Calculated properties

crystal; space group; system; functional; remark; E_form [eV/atom]; expt.
tetragonal Ga2Sc3In2N7; I4mm, No. 107; -; vdW-DF-C09; doubtful: it includes the strain energy of another functional's geometry; -1.11; -
CuHg2GaS4; Aem2; -; DFT-LDA; doubtful: it includes the strain energy of another functional's geometry; -0.51; -
Zr2Fe3Ni; R-3m; -; r2SCAN meta-GGA; not the ground state; -0.19; -
TiNi2Si6; P-3m1; -; DFT (PBEsol); -; -0.41; -
rhombohedral dicalcium nitride (Ca2N); R-3m, No. 166; -; rVV10; -; -0.87; -
trigonal ordered In0.25Al0.75As0.5Sb0.5; P3m1, No. 156; -; rMS-RPBEl; -; -0.24; -
rhombohedral InNi2La; R-3m, No. 166; -; RPA@r²SCAN; -; -0.32; -
Ruddlesden-Popper Zn2K3F7; -; -; r2SCAN meta-GGA; -; -2.87; -
monoclinic W3HfN4; C2/m, No. 12; -; PET-MAD-S 1.6 (machine-learned potential); -; -0.63; -
tetragonal lanthanum antimonide (LaSb); P4/mmm, No. 123; -; DFT-LDA; -; -1.02; LaSb (NaCl type, Fm-3m): formation enthalpy -70.8 kcal/mol
rhombohedral BiCd2Cl; R3m, No. 160; -; TPSS; doubtful: it includes the strain energy of another functional's geometry; -0.17; -
orthorhombic Sn2IrCd; Cmcm, No. 63; -; SCAN; doubtful: it includes the strain energy of another functional's geometry; -0.17; -
SrVI4; P2/m; -; DFT-LDA; doubtful: it includes the strain energy of another functional's geometry; -1.31; -
cubic GaVF3; Pm-3m, No. 221; -; HSE06 hybrid DFT; doubtful: it includes the strain energy of another functional's geometry; -2.51; -
Rb2Sc2Bi2Se; I4/mmm; -; optB88-vdW; -; -0.99; -
Zr2Nb3CrN6; P3m1; spins ferromagnetic; HSE06 hybrid DFT; doubtful: it includes the strain energy of another functional's geometry; -1.21; -